Calculated properties

Al3NSb2 (P3m1), -2.4% biaxial strain in the (0001) plane; DFT-PBE; strain perpendicular to the (0001) plane: 1.608 %